First-principles data

[r2SCAN+rVV10] rhombohedral KHoS2 in R-3m, no. 166 (remark: 4f levels left out): energy above hull = 0.0 meV/atom, density = 4.43 g/cm³
[DFT-r2SCAN] tetragonal CuIn2S4 in I-4, no. 82: log moment slope with log volume = 6.83, hydrostatic bulk modulus = 35.3 GPa
[DFT-r2SCAN] monoclinic HfPd6Au2 in C2/m, no. 12: mean interband ε2 from 800 to 2500 nm = 47
[DFT-r2SCAN] tetragonal Zr10MoBi5 in I422, no. 97: elastic constant (C11) = 194 GPa, elastic constant (C12) = 85.4 GPa, elastic constant (C13) = 62.6 GPa, elastic constant (C33) = 166 GPa, elastic constant (C44) = 36.2 GPa, elastic constant (C66) = 72.6 GPa